{"formula": "YZnGe (yttrium zinc germanide)", "sg": "P6_3/mmc", "case": "DFT-r2SCAN optimised crystal structure", "xc": "HSE06 + Boltzmann transport with a constant mean free path", "remark": "not checked against measurements", "transverse orbital magnetoresistance Δρ/ρ at Bλ = 100 T nm (averaged over three axes) [%]": 1.3, "transverse orbital magnetoresistance Δρ/ρ at Bλ = 1000 T nm (averaged over three axes) [%]": 43, "longitudinal orbital magnetoresistance Δρ/ρ at Bℓ = 100 T nm, averaged over three axes [%]": 0.17, "longitudinal orbital magnetoresistance Δρ/ρ at Bℓ = 1000 T nm, averaged over three axes [%]": 3.7}
{"formula": "Rh6Sn4B (rhodium tin boride)", "sg": "P6_3/mmc", "case": "DFT-r2SCAN optimised crystal structure", "xc": "r2SCAN + SOC + Boltzmann transport with a constant mean free path", "remark": "not checked against measurements", "transverse orbital magnetoresistance Δρ/ρ at Bλ = 100 T nm (averaged over three axes) [%]": 2.1, "transverse orbital magnetoresistance Δρ/ρ at Bλ = 1000 T nm (averaged over three axes) [%]": 61, "longitudinal orbital magnetoresistance Δρ/ρ at Bℓ = 100 T nm, averaged over three axes [%]": 0.45, "longitudinal orbital magnetoresistance Δρ/ρ at Bℓ = 1000 T nm, averaged over three axes [%]": 12}
{"formula": "Y-Ir compound Y5Ir3", "sg": "P6_3/mcm", "case": "DFT-r2SCAN optimised crystal structure", "xc": "r2SCAN + Boltzmann transport with a constant mean free path", "remark": "not checked against measurements; the structure isn't fully relaxed", "transverse orbital magnetoresistance Δρ/ρ at Bλ = 100 T nm (averaged over three axes) [%]": 3.2, "transverse orbital magnetoresistance Δρ/ρ at Bλ = 1000 T nm (averaged over three axes) [%]": 84, "longitudinal orbital magnetoresistance Δρ/ρ at Bℓ = 100 T nm, averaged over three axes [%]": 1.4, "longitudinal orbital magnetoresistance Δρ/ρ at Bℓ = 1000 T nm, averaged over three axes [%]": 21}
{"formula": "L21 ScPt2In", "case": "DFT-r2SCAN optimised crystal structure", "xc": "LAK + Boltzmann transport with a constant mean free path", "remark": "not checked against measurements; the lattice has imaginary phonons at 295 K in one or more functionals", "transverse orbital magnetoresistance Δρ/ρ at Bλ = 100 T nm (averaged over three axes) [%]": 1.2, "transverse orbital magnetoresistance Δρ/ρ at Bλ = 1000 T nm (averaged over three axes) [%]": 33, "longitudinal orbital magnetoresistance Δρ/ρ at Bℓ = 100 T nm, averaged over three axes [%]": 0.37, "longitudinal orbital magnetoresistance Δρ/ρ at Bℓ = 1000 T nm, averaged over three axes [%]": 8.7}
{"formula": "B11 ZrAg", "case": "DFT-r2SCAN optimised crystal structure", "xc": "r2SCAN + Boltzmann transport with a constant mean free path", "remark": "not checked against measurements", "transverse orbital magnetoresistance Δρ/ρ at Bλ = 100 T nm (averaged over three axes) [%]": 0.38, "transverse orbital magnetoresistance Δρ/ρ at Bλ = 1000 T nm (averaged over three axes) [%]": 20, "longitudinal orbital magnetoresistance Δρ/ρ at Bℓ = 100 T nm, averaged over three axes [%]": 0.25, "longitudinal orbital magnetoresistance Δρ/ρ at Bℓ = 1000 T nm, averaged over three axes [%]": 11}
{"formula": "Sr2N (strontium nitride)", "sg": "R-3m", "case": "DFT-r2SCAN optimised crystal structure", "xc": "PBEsol + Boltzmann transport with a constant mean free path", "remark": "not checked against measurements; without dispersion, so weakly bound layers or chains may lie too far apart", "transverse orbital magnetoresistance Δρ/ρ at Bλ = 100 T nm (averaged over three axes) [%]": 0.20, "transverse orbital magnetoresistance Δρ/ρ at Bλ = 1000 T nm (averaged over three axes) [%]": 16, "longitudinal orbital magnetoresistance Δρ/ρ at Bℓ = 100 T nm, averaged over three axes [%]": 0.17, "longitudinal orbital magnetoresistance Δρ/ρ at Bℓ = 1000 T nm, averaged over three axes [%]": 14}
{"formula": "Li-Pd compound LiPd", "sg": "P-6m2", "case": "DFT-r2SCAN optimised crystal structure", "xc": "PBEsol + Boltzmann transport with a constant mean free path", "remark": "not checked against measurements", "transverse orbital magnetoresistance Δρ/ρ at Bλ = 100 T nm (averaged over three axes) [%]": 0.52, "transverse orbital magnetoresistance Δρ/ρ at Bλ = 1000 T nm (averaged over three axes) [%]": 13, "longitudinal orbital magnetoresistance Δρ/ρ at Bℓ = 100 T nm, averaged over three axes [%]": 0.009, "longitudinal orbital magnetoresistance Δρ/ρ at Bℓ = 1000 T nm, averaged over three axes [%]": 0.29}
{"formula": "LaPt2Si2 (lanthanum platinum silicide)", "sg": "P4/nmm", "case": "DFT-r2SCAN optimised crystal structure", "xc": "HSE06 + Boltzmann transport with a constant mean free path", "remark": "not checked against measurements", "transverse orbital magnetoresistance Δρ/ρ at Bλ = 100 T nm (averaged over three axes) [%]": 2.2, "transverse orbital magnetoresistance Δρ/ρ at Bλ = 1000 T nm (averaged over three axes) [%]": 57, "longitudinal orbital magnetoresistance Δρ/ρ at Bℓ = 100 T nm, averaged over three axes [%]": 0.96, "longitudinal orbital magnetoresistance Δρ/ρ at Bℓ = 1000 T nm, averaged over three axes [%]": 17}
{"formula": "Nb2Te3 (niobium telluride)", "sg": "C2/m", "case": "relaxed using the r2SCAN functional, b the shortest axis and a the longest", "xc": "r2SCAN + Boltzmann transport with a constant mean free path", "remark": "not checked against measurements; without dispersion, so weakly bound layers or chains may lie too far apart", "transverse orbital magnetoresistance Δρ/ρ at Bλ = 100 T nm (averaged over three axes) [%]": 3.9, "transverse orbital magnetoresistance Δρ/ρ at Bλ = 1000 T nm (averaged over three axes) [%]": 92, "longitudinal orbital magnetoresistance Δρ/ρ at Bℓ = 100 T nm, averaged over three axes [%]": 2.4, "longitudinal orbital magnetoresistance Δρ/ρ at Bℓ = 1000 T nm, averaged over three axes [%]": 41}
{"formula": "CaCu2P2", "sg": "I4/mmm", "case": "r2SCAN structure", "xc": "HSE06 + Boltzmann transport with a constant mean free path", "remark": "not checked against measurements", "transverse orbital magnetoresistance Δρ/ρ at Bλ = 100 T nm (averaged over three axes) [%]": 2.2, "transverse orbital magnetoresistance Δρ/ρ at Bλ = 1000 T nm (averaged over three axes) [%]": 73, "longitudinal orbital magnetoresistance Δρ/ρ at Bℓ = 100 T nm, averaged over three axes [%]": 0.63, "longitudinal orbital magnetoresistance Δρ/ρ at Bℓ = 1000 T nm, averaged over three axes [%]": 6.9}
{"formula": "La5Cu4P4O4Cl2", "sg": "I4/mmm", "case": "DFT-r2SCAN optimised crystal structure", "xc": "r2SCAN + Boltzmann transport with a constant mean free path", "remark": "not checked against measurements", "transverse orbital magnetoresistance Δρ/ρ at Bλ = 100 T nm (averaged over three axes) [%]": 1.2, "transverse orbital magnetoresistance Δρ/ρ at Bλ = 1000 T nm (averaged over three axes) [%]": 79, "longitudinal orbital magnetoresistance Δρ/ρ at Bℓ = 100 T nm, averaged over three axes [%]": 0.038, "longitudinal orbital magnetoresistance Δρ/ρ at Bℓ = 1000 T nm, averaged over three axes [%]": 0.18}
{"formula": "A15 V3Ir", "sg": "Pm-3n", "case": "r2SCAN structure", "xc": "LAK + Boltzmann transport with a constant mean free path", "remark": "not checked against measurements", "transverse orbital magnetoresistance Δρ/ρ at Bλ = 100 T nm (averaged over three axes) [%]": 1.5, "transverse orbital magnetoresistance Δρ/ρ at Bλ = 1000 T nm (averaged over three axes) [%]": 44, "longitudinal orbital magnetoresistance Δρ/ρ at Bℓ = 100 T nm, averaged over three axes [%]": 0.17, "longitudinal orbital magnetoresistance Δρ/ρ at Bℓ = 1000 T nm, averaged over three axes [%]": 3.3}
{"formula": "LiCaPb", "sg": "P-6m2", "case": "r2SCAN structure", "xc": "PBEsol + Boltzmann transport with a constant mean free path", "remark": "not checked against measurements", "transverse orbital magnetoresistance Δρ/ρ at Bλ = 100 T nm (averaged over three axes) [%]": 1.4, "transverse orbital magnetoresistance Δρ/ρ at Bλ = 1000 T nm (averaged over three axes) [%]": 38, "longitudinal orbital magnetoresistance Δρ/ρ at Bℓ = 100 T nm, averaged over three axes [%]": 0.30, "longitudinal orbital magnetoresistance Δρ/ρ at Bℓ = 1000 T nm, averaged over three axes [%]": 3.5}
{"formula": "Mo2SbS2", "sg": "P2_1/m", "case": "r2SCAN-relaxed structure, b < a < c", "xc": "LAK + Boltzmann transport with a constant mean free path", "remark": "not checked against measurements", "transverse orbital magnetoresistance Δρ/ρ at Bλ = 100 T nm (averaged over three axes) [%]": 0.72, "transverse orbital magnetoresistance Δρ/ρ at Bλ = 1000 T nm (averaged over three axes) [%]": 31, "longitudinal orbital magnetoresistance Δρ/ρ at Bℓ = 100 T nm, averaged over three axes [%]": 0.42, "longitudinal orbital magnetoresistance Δρ/ρ at Bℓ = 1000 T nm, averaged over three axes [%]": 15}
{"formula": "LaPdSn", "sg": "Pnma", "case": "r2SCAN structure, axes b < a < c", "xc": "PBEsol + Boltzmann transport with a constant mean free path", "remark": "not checked against measurements", "transverse orbital magnetoresistance Δρ/ρ at Bλ = 100 T nm (averaged over three axes) [%]": 3.2, "transverse orbital magnetoresistance Δρ/ρ at Bλ = 1000 T nm (averaged over three axes) [%]": 62, "longitudinal orbital magnetoresistance Δρ/ρ at Bℓ = 100 T nm, averaged over three axes [%]": 1.4, "longitudinal orbital magnetoresistance Δρ/ρ at Bℓ = 1000 T nm, averaged over three axes [%]": 23}
{"formula": "Rb-Au-In compound RbAu4In2", "sg": "I4/mcm", "case": "DFT-r2SCAN optimised crystal structure", "xc": "LAK + Boltzmann transport with a constant mean free path", "remark": "not checked against measurements", "transverse orbital magnetoresistance Δρ/ρ at Bλ = 100 T nm (averaged over three axes) [%]": 8.2, "transverse orbital magnetoresistance Δρ/ρ at Bλ = 1000 T nm (averaged over three axes) [%]": 150, "longitudinal orbital magnetoresistance Δρ/ρ at Bℓ = 100 T nm, averaged over three axes [%]": 4.8, "longitudinal orbital magnetoresistance Δρ/ρ at Bℓ = 1000 T nm, averaged over three axes [%]": 55}
{"formula": "TaSe3 (tantalum selenide)", "sg": "P2_1/m", "case": "r2SCAN-relaxed structure, b < a < c", "xc": "LAK + Boltzmann transport with a constant mean free path", "remark": "not checked against measurements; without dispersion, so weakly bound layers or chains may lie too far apart; its Fermi surface is small, so slight doping could change this greatly", "transverse orbital magnetoresistance Δρ/ρ at Bλ = 100 T nm (averaged over three axes) [%]": 2.9, "transverse orbital magnetoresistance Δρ/ρ at Bλ = 1000 T nm (averaged over three axes) [%]": 130, "longitudinal orbital magnetoresistance Δρ/ρ at Bℓ = 100 T nm, averaged over three axes [%]": 0.63, "longitudinal orbital magnetoresistance Δρ/ρ at Bℓ = 1000 T nm, averaged over three axes [%]": 13}
{"formula": "Y2Cu2In", "sg": "P4/mbm", "case": "r2SCAN structure", "xc": "LAK + Boltzmann transport with a constant mean free path", "remark": "not checked against measurements", "transverse orbital magnetoresistance Δρ/ρ at Bλ = 100 T nm (averaged over three axes) [%]": 2.8, "transverse orbital magnetoresistance Δρ/ρ at Bλ = 1000 T nm (averaged over three axes) [%]": 44, "longitudinal orbital magnetoresistance Δρ/ρ at Bℓ = 100 T nm, averaged over three axes [%]": 1.1, "longitudinal orbital magnetoresistance Δρ/ρ at Bℓ = 1000 T nm, averaged over three axes [%]": 15}
{"formula": "trigonal BaSi2", "case": "DFT-r2SCAN optimised crystal structure", "xc": "r2SCAN + Boltzmann transport with a constant mean free path", "remark": "not checked against measurements", "transverse orbital magnetoresistance Δρ/ρ at Bλ = 100 T nm (averaged over three axes) [%]": 1.3, "transverse orbital magnetoresistance Δρ/ρ at Bλ = 1000 T nm (averaged over three axes) [%]": 46, "longitudinal orbital magnetoresistance Δρ/ρ at Bℓ = 100 T nm, averaged over three axes [%]": 0.82, "longitudinal orbital magnetoresistance Δρ/ρ at Bℓ = 1000 T nm, averaged over three axes [%]": 25}
{"formula": "tetragonal Ni12P5", "case": "DFT-r2SCAN optimised crystal structure", "xc": "PBEsol + Boltzmann transport with a constant mean free path", "remark": "not checked against measurements", "transverse orbital magnetoresistance Δρ/ρ at Bλ = 100 T nm (averaged over three axes) [%]": 3.0, "transverse orbital magnetoresistance Δρ/ρ at Bλ = 1000 T nm (averaged over three axes) [%]": 66, "longitudinal orbital magnetoresistance Δρ/ρ at Bℓ = 100 T nm, averaged over three axes [%]": 1.3, "longitudinal orbital magnetoresistance Δρ/ρ at Bℓ = 1000 T nm, averaged over three axes [%]": 20}
{"formula": "Ru5Si3", "sg": "Pbam", "case": "r2SCAN structure, axes c < a < b", "xc": "r2SCAN + SOC + Boltzmann transport with a constant mean free path", "remark": "not checked against measurements", "transverse orbital magnetoresistance Δρ/ρ at Bλ = 100 T nm (averaged over three axes) [%]": 2.3, "transverse orbital magnetoresistance Δρ/ρ at Bλ = 1000 T nm (averaged over three axes) [%]": 62, "longitudinal orbital magnetoresistance Δρ/ρ at Bℓ = 100 T nm, averaged over three axes [%]": 0.70, "longitudinal orbital magnetoresistance Δρ/ρ at Bℓ = 1000 T nm, averaged over three axes [%]": 12}
{"formula": "Mo-Ir compound Mo3Ir", "sg": "Pm-3n", "case": "DFT-r2SCAN optimised crystal structure", "xc": "r2SCAN + SOC + Boltzmann transport with a constant mean free path", "remark": "not checked against measurements; the lattice has imaginary phonons at 295 K in one or more functionals", "transverse orbital magnetoresistance Δρ/ρ at Bλ = 100 T nm (averaged over three axes) [%]": 2.9, "transverse orbital magnetoresistance Δρ/ρ at Bλ = 1000 T nm (averaged over three axes) [%]": 64, "longitudinal orbital magnetoresistance Δρ/ρ at Bℓ = 100 T nm, averaged over three axes [%]": 1.1, "longitudinal orbital magnetoresistance Δρ/ρ at Bℓ = 1000 T nm, averaged over three axes [%]": 15}
{"formula": "Li4Sr3Sb4 (lithium strontium antimonide)", "sg": "Immm", "case": "r²SCAN geometry, a < b < c setting", "xc": "r2SCAN + Boltzmann transport with a constant mean free path", "remark": "not checked against measurements; without dispersion, so weakly bound layers or chains may lie too far apart; its Fermi surface is small, so slight doping could change this greatly", "transverse orbital magnetoresistance Δρ/ρ at Bλ = 100 T nm (averaged over three axes) [%]": 2.3, "transverse orbital magnetoresistance Δρ/ρ at Bλ = 1000 T nm (averaged over three axes) [%]": 100, "longitudinal orbital magnetoresistance Δρ/ρ at Bℓ = 100 T nm, averaged over three axes [%]": 0.37, "longitudinal orbital magnetoresistance Δρ/ρ at Bℓ = 1000 T nm, averaged over three axes [%]": 3.3}
{"formula": "Ba3Ge2N2", "sg": "P2_1/m", "case": "r2SCAN-relaxed structure, b < a < c", "xc": "PBEsol + Boltzmann transport with a constant mean free path", "remark": "not checked against measurements; without dispersion, so weakly bound layers or chains may lie too far apart", "transverse orbital magnetoresistance Δρ/ρ at Bλ = 100 T nm (averaged over three axes) [%]": 1.2, "transverse orbital magnetoresistance Δρ/ρ at Bλ = 1000 T nm (averaged over three axes) [%]": 65, "longitudinal orbital magnetoresistance Δρ/ρ at Bℓ = 100 T nm, averaged over three axes [%]": 1.2, "longitudinal orbital magnetoresistance Δρ/ρ at Bℓ = 1000 T nm, averaged over three axes [%]": 46}
{"formula": "Ni2HfSb (nickel hafnium antimonide)", "sg": "P6_3/mmc", "case": "DFT-r2SCAN optimised crystal structure", "xc": "HSE06 + Boltzmann transport with a constant mean free path", "remark": "not checked against measurements", "transverse orbital magnetoresistance Δρ/ρ at Bλ = 100 T nm (averaged over three axes) [%]": 1.2, "transverse orbital magnetoresistance Δρ/ρ at Bλ = 1000 T nm (averaged over three axes) [%]": 28, "longitudinal orbital magnetoresistance Δρ/ρ at Bℓ = 100 T nm, averaged over three axes [%]": 0.38, "longitudinal orbital magnetoresistance Δρ/ρ at Bℓ = 1000 T nm, averaged over three axes [%]": 8.7}
{"formula": "SrRh2P2 (strontium rhodium phosphide)", "sg": "I4/mmm", "case": "DFT-r2SCAN optimised crystal structure", "xc": "r2SCAN + Boltzmann transport with a constant mean free path", "remark": "not checked against measurements", "transverse orbital magnetoresistance Δρ/ρ at Bλ = 100 T nm (averaged over three axes) [%]": 0.87, "transverse orbital magnetoresistance Δρ/ρ at Bλ = 1000 T nm (averaged over three axes) [%]": 32, "longitudinal orbital magnetoresistance Δρ/ρ at Bℓ = 100 T nm, averaged over three axes [%]": 0.27, "longitudinal orbital magnetoresistance Δρ/ρ at Bℓ = 1000 T nm, averaged over three axes [%]": 8.6}
{"formula": "Zr5Pd9P7 (zirconium palladium phosphide)", "sg": "Amm2", "case": "after r2SCAN structural relaxation, unit cell with a < c < b", "xc": "r2SCAN + Boltzmann transport with a constant mean free path", "remark": "not checked against measurements", "transverse orbital magnetoresistance Δρ/ρ at Bλ = 100 T nm (averaged over three axes) [%]": 3.1, "transverse orbital magnetoresistance Δρ/ρ at Bλ = 1000 T nm (averaged over three axes) [%]": 68, "longitudinal orbital magnetoresistance Δρ/ρ at Bℓ = 100 T nm, averaged over three axes [%]": 1.4, "longitudinal orbital magnetoresistance Δρ/ρ at Bℓ = 1000 T nm, averaged over three axes [%]": 23}
{"formula": "SrPtGe (strontium platinum germanide)", "sg": "P2_13", "case": "DFT-r2SCAN optimised crystal structure", "xc": "PBEsol + Boltzmann transport with a constant mean free path", "remark": "not checked against measurements", "transverse orbital magnetoresistance Δρ/ρ at Bλ = 100 T nm (averaged over three axes) [%]": 1.0, "transverse orbital magnetoresistance Δρ/ρ at Bλ = 1000 T nm (averaged over three axes) [%]": 44, "longitudinal orbital magnetoresistance Δρ/ρ at Bℓ = 100 T nm, averaged over three axes [%]": 0.41, "longitudinal orbital magnetoresistance Δρ/ρ at Bℓ = 1000 T nm, averaged over three axes [%]": 7.8}
{"formula": "B2 NiBe", "case": "DFT-r2SCAN optimised crystal structure", "xc": "PBEsol + Boltzmann transport with a constant mean free path", "remark": "not checked against measurements; the lattice has imaginary phonons at 295 K in one or more functionals", "transverse orbital magnetoresistance Δρ/ρ at Bλ = 100 T nm (averaged over three axes) [%]": 0.68, "transverse orbital magnetoresistance Δρ/ρ at Bλ = 1000 T nm (averaged over three axes) [%]": 21, "longitudinal orbital magnetoresistance Δρ/ρ at Bℓ = 100 T nm, averaged over three axes [%]": 0.073, "longitudinal orbital magnetoresistance Δρ/ρ at Bℓ = 1000 T nm, averaged over three axes [%]": 2.0}
{"formula": "L10 PtCd", "case": "DFT-r2SCAN optimised crystal structure", "xc": "r2SCAN + SOC + Boltzmann transport with a constant mean free path", "remark": "not checked against measurements", "transverse orbital magnetoresistance Δρ/ρ at Bλ = 100 T nm (averaged over three axes) [%]": 0.41, "transverse orbital magnetoresistance Δρ/ρ at Bλ = 1000 T nm (averaged over three axes) [%]": 17, "longitudinal orbital magnetoresistance Δρ/ρ at Bℓ = 100 T nm, averaged over three axes [%]": 0.061, "longitudinal orbital magnetoresistance Δρ/ρ at Bℓ = 1000 T nm, averaged over three axes [%]": 1.7}
{"formula": "hexagonal Ni3Sn", "case": "DFT-r2SCAN optimised crystal structure", "xc": "LAK + Boltzmann transport with a constant mean free path", "remark": "not checked against measurements", "transverse orbital magnetoresistance Δρ/ρ at Bλ = 100 T nm (averaged over three axes) [%]": 1.2, "transverse orbital magnetoresistance Δρ/ρ at Bλ = 1000 T nm (averaged over three axes) [%]": 32, "longitudinal orbital magnetoresistance Δρ/ρ at Bℓ = 100 T nm, averaged over three axes [%]": 0.61, "longitudinal orbital magnetoresistance Δρ/ρ at Bℓ = 1000 T nm, averaged over three axes [%]": 14}
{"formula": "LaOs4As12", "sg": "Im-3", "case": "r2SCAN structure", "xc": "LAK + Boltzmann transport with a constant mean free path", "remark": "not checked against measurements", "transverse orbital magnetoresistance Δρ/ρ at Bλ = 100 T nm (averaged over three axes) [%]": 1.9, "transverse orbital magnetoresistance Δρ/ρ at Bλ = 1000 T nm (averaged over three axes) [%]": 34, "longitudinal orbital magnetoresistance Δρ/ρ at Bℓ = 100 T nm, averaged over three axes [%]": 0.77, "longitudinal orbital magnetoresistance Δρ/ρ at Bℓ = 1000 T nm, averaged over three axes [%]": 9.2}